* normal spinel MnGa2O4, neutral vacant Mn site (VMn), at the Mn-rich extreme: r2SCAN+U E_f 5.88 eV
* double perovskite La2ZnIrO6, neutral vacant O site (VO), at the O-rich extreme: r2SCAN E_f 3.81 eV
* BaTeO3 (P21/m), neutral vacant O site (VO), at the O-rich extreme: r2SCAN E_f 2.97 eV
* α-BaZn2As2 (Pnma), neutral vacant Zn site (VZn), at the Zn-rich extreme: r2SCAN E_f 1.16 eV
* AgInSeS (I212121), neutral vacant Ag site (VAg), at the Ag-rich extreme: r2SCAN+rVV10 E_f 0.82 eV
* Nb2Pd3Se8 (Pbam), neutral vacant Pd site (VPd), at the Pd-rich extreme: r2SCAN+rVV10 E_f 2.32 eV
* SrSmAlO4 (I4mm), neutral vacant O site (VO), at the O-rich extreme: r2SCAN E_f 6.60 eV
* SnGeSe2 (Pmc21), neutral vacant Ge site (VGe), at the Ge-rich extreme: r2SCAN+rVV10 E_f 1.35 eV